* non-crystalline HfO2 carrying 6.7 OH per nm² of surface, I atom (bonded to Hf of the surface; accepting an H bond from O) of reacted SiI4 (split into I3Si (on O) and I (on Hf)), coverage 0.84 per nm²: r2SCAN+rVV10 (remark: one small patch, and a learned potential made the glass; other products may be lower) I–Hf(surf) bond length 3.18 Å, accepted H-bond length (H···acceptor, O donor) 2.78 Å, height z (z = 0 at the top heavy atom of the adsorbate-free surface) -1.0 Å